Within HSE06 hybrid DFT, the (V_{Ga} + W_{In}) complex in InGaZnO4 (#10) (cations ordered, In site, first shell of 6 O with mean distance 2.19 Å, m_tot = 1 μB at q = +1 and 0 μB at q = 0, metastable (not lowest-energy) state at q = +1) (remark: the same atoms are lower as another defect; such energies were too low in their lab check) is found to have a vertical photoluminescence energy for electron capture at charge +1 of 0.97 eV, a Franck-Condon photoionization energy for electron release from charge 0 of 2.92 eV, a vertical photoluminescence energy for hole capture at charge 0 of 0.10 eV and a vertical optical ionization energy, hole to the valence band, initial charge state +1 of 2.05 eV.

The (Zn_{Ga} + Mg_{Ga}) complex in GaN (μ_tot(q = -1) = 1 μB, μ_tot(q = -2) = 0 μB) was studied in r2SCAN meta-GGA (remark: the pair isn't bound at some charges; such energies were too low in their lab check), where its vertical photoluminescence energy for electron capture at charge -1 equals 1.35 eV, its Franck-Condon photoionization energy for electron release from charge -2 equals 1.89 eV, its vertical photoluminescence energy for hole capture at charge -2 equals 0.47 eV and its vertical optical ionization energy, hole to the valence band, initial charge state -1 equals 1.01 eV.

The (H_{i} + V_{Si}) complex in low quartz (SiO2) (net moment 1 μB in the 0 state and 0 μB in the -1 state, metastable atomic configuration in the 0 and -1 states) was studied in HISS (remark: such values missed their lab check), where its vertical photoluminescence energy for electron capture at charge 0 equals 3.68 eV, its Franck-Condon photoionization energy for electron release from charge -1 equals 7.03 eV, its vertical photoluminescence energy for hole capture at charge -1 equals 1.94 eV and its vertical optical ionization energy, hole to the valence band, initial charge state 0 equals 5.29 eV.

Ni on Y's site in cubic Y2O3 (Ia-3) (on the Y site with 6 O neighbours at a mean 2.28 Å, net spin 1 μB at charge -2 and 0 μB at charge -3, in a metastable form at charge -3) was studied in DD-r2SCAN (remark: it has rearranged away from the named sites; the host also self-traps holes; such values missed their lab check), where its vertical photoluminescence energy for hole capture at charge -3 equals 5.15 eV.

Substitutional Mn in diamond (C) (net spin moment: 2 μB for charge +1, 1 μB for charge 0) was studied in HSE06 hybrid DFT (remark: such energies were too low in their lab check), where its vertical photoluminescence energy for electron capture at charge +1 equals 3.84 eV, its Franck-Condon photoionization energy for electron release from charge 0 equals 3.95 eV, its vertical photoluminescence energy for hole capture at charge 0 equals 1.34 eV and its vertical optical ionization energy, hole to the valence band, initial charge state +1 equals 1.45 eV.

Within DD-r2SCAN, V_{B} in h-BN (net spin moment: 1 μB for charge -2, 0 μB for charge -3, metastable defect configuration for charge -2) (remark: an unsure charge correction; such values missed their lab check) is found to have a vertical photoluminescence energy for electron capture at charge -2 of 1.05 eV, a Franck-Condon photoionization energy for electron release from charge -3 of 3.29 eV, a vertical photoluminescence energy for hole capture at charge -3 of 3.45 eV and a vertical optical ionization energy, hole to the valence band, initial charge state -2 of 5.69 eV.

The (V_{Si} + Cl_{C}) complex in 4H-SiC (on a hexagonal C lattice site and a quasi-cubic Si lattice site, total spin moment 1 μB in the 0 charge state and 0 μB in the -1 charge state) was studied in HSE06 hybrid DFT (remark: such energies were too low in their lab check), where its vertical photoluminescence energy for electron capture at charge 0 equals 0.83 eV, its Franck-Condon photoionization energy for electron release from charge -1 equals 1.58 eV, its vertical photoluminescence energy for hole capture at charge -1 equals 1.56 eV and its vertical optical ionization energy, hole to the valence band, initial charge state 0 equals 2.31 eV.

Within DD-r2SCAN, the (V_{N} + Ga_{Al}) complex in AlN (μ_tot(q = +1) = 0 μB, μ_tot(q = 0) = 1 μB) (remark: such values missed their lab check) is found to have a vertical photoluminescence energy for electron capture at charge +1 of 1.18 eV, a Franck-Condon photoionization energy for electron release from charge 0 of 2.98 eV, a vertical photoluminescence energy for hole capture at charge 0 of 3.66 eV and a vertical optical ionization energy, hole to the valence band, initial charge state +1 of 5.46 eV.

The (V_{Ga} + N_{O}) complex in beta-Ga2O3 (4 O around the Ga site (mean 1.84 Å) and 3 Ga around the O site (mean 1.87 Å), M = 0 μ_B for charge -2, 1 μ_B for charge -3) was studied in HISS (remark: one charge is never the lowest (negative U); a lower electronic state was found; the pair isn't bound at some charges; the host also self-traps holes; such values missed their lab check), where its vertical photoluminescence energy for hole capture at charge -3 equals 0.95 eV.

Within r2SCAN meta-GGA, the (V_{Ge} + B_{Ge}) complex in zinc-blende SiGe (ordered alloy, total magnetic moment 0 μB for q = -1 and 1 μB for q = -2, metastable configuration for q = -1) (remark: the same atoms are lower as another defect; the spin is unsure; the pair isn't bound at some charges; such energies were too low in their lab check) is found to have a vertical photoluminescence energy for electron capture at charge -1 of 0.21 eV, a Franck-Condon photoionization energy for electron release from charge -2 of 0.45 eV, a vertical photoluminescence energy for hole capture at charge -2 of 0.32 eV and a vertical optical ionization energy, hole to the valence band, initial charge state -1 of 0.57 eV.

Within HISS, Ag on Zr's site in monoclinic ZrO2 (P21/c) (net spin 1 μB at charge 0 and 0 μB at charge -1) (remark: one charge is never the lowest (negative U); the same atoms are lower as another defect; the host also self-traps holes; such values missed their lab check) is found to have a vertical photoluminescence energy for hole capture at charge -1 of 0.16 eV and a vertical optical ionization energy, hole to the valence band, initial charge state 0 of 3.21 eV.

Within r2SCAN meta-GGA, the (V_{O} + Al_{Hf}) complex in monoclinic HfO2 (O site type: 3 × Hf at mean 2.08 Å, spin polarization 1 μB at q = +2 and 0 μB at q = +1, metastable minimum used for q = +1) (remark: one charge would lose its carrier to a band; such energies were too low in their lab check) is found to have a vertical photoluminescence energy for electron capture at charge +2 of 3.24 eV.

Na_{Ca} in CaF2 (#225) (μ_tot(q = +1) = 2 μB, μ_tot(q = 0) = 1 μB) was studied in HSE06 hybrid DFT (remark: such energies were too low in their lab check), where its vertical photoluminescence energy for electron capture at charge +1 equals 5.73 eV and its vertical optical ionization energy, hole to the valence band, initial charge state +1 equals 3.71 eV.

Within DD-r2SCAN, Ag_{Al} in sapphire (Al2O3) (μ_tot(q = 0) = 2 μB, μ_tot(q = -1) = 1 μB) (remark: such values missed their lab check) is found to have a vertical photoluminescence energy for electron capture at charge 0 of 5.09 eV, a Franck-Condon photoionization energy for electron release from charge -1 of 7.61 eV, a vertical photoluminescence energy for hole capture at charge -1 of 2.53 eV and a vertical optical ionization energy, hole to the valence band, initial charge state 0 of 5.06 eV.

Within DD-r2SCAN, Os_{In} in cubic In2O3 (In site type: 6 × O at mean 2.19 Å, spin polarization 2 μB at q = +3 and 3 μB at q = +2, metastable minimum used for q = +2) (remark: such values missed their lab check) is found to have a vertical photoluminescence energy for electron capture at charge +3 of 1.06 eV and a Franck-Condon photoionization energy for electron release from charge +2 of 3.27 eV.

Within HSE06 hybrid DFT, a vacancy of O in wurtzite BeO (P63mc) (net spin 0 μB at charge +2 and 1 μB at charge +1) (remark: such energies were too low in their lab check) is found to have a vertical photoluminescence energy for electron capture at charge +2 of 3.49 eV, a Franck-Condon photoionization energy for electron release from charge +1 of 7.57 eV, a vertical photoluminescence energy for hole capture at charge +1 of 1.99 eV and a vertical optical ionization energy, hole to the valence band, initial charge state +2 of 6.08 eV.